HSE06//r2SCAN+rVV10 gives the reaction H(surface) + 1/2 Br2(g) → Br(surface) + 1/2 H2(g) on mixed H/Br-terminated Ge(110), made from the one-H-per-top-Ge-atom surface by replacing 0.7 H per nm² with Br (1.36 nm² cell) (remark: r2SCAN+rVV10 missed its lab check on metals) a cumulative average reaction energy up to this coverage, starting from zero of -1.22 eV.

HSE06 gives W incorporated on the Ga sublattice in indium gallium zinc oxide in P2/m (Ga and Zn ordered in rows, charge +2, spin 1/2, about Cs symmetry, nucleus: In with 6 O at 2.12 to 2.29 Å, 3.69 Å from the atom with the most spin, mean of 2 alike) (remark: sensitive to the k-mesh; the isotropic part lacks core polarization) a ¹¹⁵In isotropic hyperfine constant of 37.2 MHz and a ¹¹⁵In dipolar hyperfine coupling T (A∥ = A_iso + 2T) of 1.52 MHz.

r2SCAN+rVV10 on rev-vdW-DF2 geometries predicts that an ordered monolayer of the sulfonic acid C8H18O3S (R-SO3H → RSO3* + ½ H2, R = octyl) on bare Pt(111) surface (5 molecules per nm², 1 per cell) (remark: this kind of calculation missed its lab check; such changes were mostly too negative; includes a rearrangement of the surface) has a ΔΦ of -2.41 eV.

r2SCAN predicts that a Ga atom (bonded to 4 O; 2.98 Å from the defect) at an O vacancy (charge 0; the missing O was bonded to 3 Ga; nearest metals Ga at 1.3 Å, Ga at 1.4 Å, Ga at 3.0 Å, Ga at 3.2 Å and Ga at 3.5 Å) in amorphous Ga-Zn-O with Ga:Zn = 5:1 (remark: not checked against measurements; a learned potential made the glass; includes a lasting rearrangement of the glass; with the core hole its sign may differ) has an initial-state contribution to the Ga 1s binding energy shift from the average over Ga atoms in the defect-free film of 0.71 eV and an initial-state Ga 1s core-level binding energy shift relative to the same atom in the defect-free structure of 0.09 eV.

HSE06 gives a defect pair of Sr incorporated on the Hf sublattice and an O vacancy defect in monoclinic hafnium(IV) oxide (in its lowest form at each charge) (remark: not checked against measurements) a hydrostatic strain-induced shift in formation energy for charge state q = -2 at ΔV/V = -1.5%, with EF at the valence band maximum of 208 meV, a hydrostatic strain-induced shift in formation energy for charge state q = -2 at ΔV/V = +1.5%, with EF at the valence band maximum of -195 meV, a strain-induced shift in formation energy under -2% in-plane biaxial strain on (001), q = -2, EF = E_VBM of 574 meV, a strain-induced shift in formation energy under +2% in-plane biaxial strain on (001), q = -2, EF = E_VBM of -511 meV, a ΔEf (q = -2, EF = E_VBM) at -1% strain under uniaxial stress along [100] of 121 meV and a ΔEf (q = -2, EF = E_VBM) at +1% strain under uniaxial stress along [100] of -132 meV.

ωB97M-V/C-PCM//B3LYP-D4 gives the aqueous cleavage of the Zn-Se bond of Zn(OH)(H2O)2-SeH (a cluster model of ZnSe) by HBr (3 further explicit waters, etchant at 1 mol/L, its parts already together, a path on which the metal first binds the new group) (remark: this method missed its lab check; the change with temperature is unreliable; the metal has fewer neighbors than in many solids, so may react far more easily than its film; the metal may hold too few waters; ωB97M-V's barriers on metals are below measured ones) a log10 of the pseudo-first-order Eyring rate constant per bond in s⁻¹ at 80 °C and 1 mol/L preassociated etchant of 6.1.

HSE06 predicts that a near-interface V_O for SiO2 on polar 4H-SiC faces, model 3 (3.2 Å into the amorphous SiO2 from interface 1, the Si face, (0001), of 4H-SiC against SiO2, at a site bonded to 2 Si) (remark: one site in one model) has a total spin magnetization in charge state -1 of 1 Bohr magnetons, a shortest distance between Si atoms on opposite sides of the vacancy, charge state -1 of 3.70 Å and a largest Hirshfeld atomic magnetic moment, on Si, in charge state -1 of 0.62 Bohr magnetons.

PBE0-D3(BJ)/SMD//B3LYP-D4 gives Si–Ge bond scission in SiH3-GeH3, a molecular model of SiGe, via acidic hydrolysis with H3O⁺ in water (3 further explicit waters, etchant at 1 mol/L, direct path with no adduct) (remark: this method missed its lab check; the change with temperature is unreliable; probably too high, as the hydronium must stay beside the bond; ωB97M-V's barriers for Ge and SiGe are far above those from measured etch rates) a log10 of the per-bond transition state theory rate in s⁻¹ at 80 °C in 1 M etchant of -11.6 and a log10 of the per-bond transition state theory rate in s⁻¹ at 160 °C in 1 M etchant of -8.8.

LAK with a full core hole on r2SCAN geometries predicts that an O atom (neighbours Zn at 1.94 Å (which has 4 O), Zn at 2.03 Å (4 O), In at 2.10 Å (6 O), Zn at 2.13 Å (4 O)) in non-crystalline In–Ga–Zn oxide with [In]:[Ga]:[Zn] = 2:1:3 (defect-free, quenched sample 2, 1 eV broadening, energy scale calibrated to ZnO's measured peak) (remark: such values missed their lab check; a learned potential made the glass) has an O K-edge onset energy (σ = 0.25 Mb) of 531.83 eV, an intensity-weighted mean energy of the O K-edge absorption (528–548 eV) of 538.27 eV, a photon energy of the 1st of 2 absorption maxima at the oxygen K edge of 535.0 eV and an energy of the 2nd of 2 peaks in the O K-edge XANES of 542.6 eV.

LAK on r2SCAN geometries gives an O atom (bonded to 1 Ga and 3 Zn; to 1 Ga and 2 Zn without the defect; 3.30 Å from the defect) at interstitial H (charge -1; as a hydroxyl; nearest metals Zn at 2.4 Å, Zn at 2.4 Å, Zn at 2.5 Å, Zn at 2.6 Å and Ga at 2.7 Å) in amorphous Ga-Zn-O with Ga:Zn = 1:1 (remark: such values missed their lab check; a learned potential made the glass; metals trap two of the electrons; includes a lasting rearrangement of the glass) a ¹⁷O NMR quadrupolar coupling parameter C_Q of -2.52 MHz.

HSE06 predicts that a defect pair of La incorporated on the Zr sublattice and an O vacancy defect in m-zirconium(IV) oxide (charge 0, spin 1/2, on the O site with 3 Zr at a mean 2.09 Å, about C1 symmetry, nucleus: O with 4 Zr at 2.09 to 2.28 Å, 2.09 Å from the atom with the most spin) has a site-projected net spin of p character (PAW sphere) of 0.005 electrons.

r2SCAN predicts that interstitial H in amorphous In-Sn-O with an In/Sn atomic ratio of 9/1 (charge -1, as a hydroxyl whose O is bonded to In at 2.20 Å, In at 2.22 Å, In at 2.42 Å, with the next O 2.65 Å from H) (remark: a learned potential made the glass; this method's wavenumbers just missed their lab check) has an O-H stretching vibration wavenumber without anharmonic correction of 3574 cm⁻¹, a R_O-H of 0.972 Å and a QTAIM charge of H of 0.53 e.

r2SCAN predicts that a Si vacancy with added 2 H near the interface of pseudomorphic Si0.75Ge0.25 on Si(001) (3.4 Å into the Si0.75Ge0.25 from interface 1) (remark: one site in one model; not checked against measurements) has a passivation reaction energy relative to H2 molecules, with the Fermi level at Si0.75Ge0.25 midgap (negative if exothermic) of -1.13 eV.

G0W0@ωB97X-D3(BJ)//ωB97X-D3(BJ) gives gaseous V(NtBu)F3 (name: (tert-butylimido)trifluorovanadium) (remark: not checked against measurements) an electron binding energy of occupied level 7, numbered downward from the highest with degenerate levels taken together of 14.7 eV, an electron binding energy of occupied level 8, numbered downward from the highest with degenerate levels taken together of 15.0 eV, an electron binding energy of occupied level 9, numbered downward from the highest with degenerate levels taken together of 15.4 eV, an electron binding energy of occupied level 10, numbered downward from the highest with degenerate levels taken together of 15.7 eV, an electron binding energy of occupied level 11, numbered downward from the highest with degenerate levels taken together of 16.1 eV and an electron binding energy of occupied level 12, numbered downward from the highest with degenerate levels taken together of 16.5 eV.

harmonic transition-state theory on RPBE//rev-vdW-DF2 gives dissociation of adsorbed COOH into CO2* and H* on Al-terminated ZrAl3(110) (D0₂₃ structure) a 200 °C forward rate constant, log10(k/s⁻¹) of 0.1, a 300 °C forward rate constant, log10(k/s⁻¹) of 2.4, a 400 °C forward rate constant, log10(k/s⁻¹) of 4.0 and a log10 of the reverse rate constant in s⁻¹ at 300 °C, per site at unit coverages of 2.5.

HSE06 gives Y on Hf's site next to Y on Zr's site in HfZrO4 in Pc (polar orthorhombic phase, Hf and Zr in alternate (001) planes, charge -1, spin 1/2, about C1 symmetry, nucleus: O with 1 Hf at 2.06 Å, 1 Zr at 2.11 Å and 2 Y at 2.20 to 2.98 Å, 2.66 Å from the atom with the most spin) (remark: this charge is never the stable one) a ¹⁷O Fermi contact term of -9.65 MHz, a ¹⁷O dipolar hyperfine coupling T (A∥ = a_iso + 2T) of -9.51 MHz, an oxygen-17 quadrupole coupling constant (QCC) of 1.40 MHz, an EFG asymmetry (Vxx − Vyy)/Vzz of 0.62, an atomic spin population (Voronoi partitioning) of 0.054 electrons and a spin-up minus spin-down s occupation in the atom's PAW sphere of 0.002 electrons.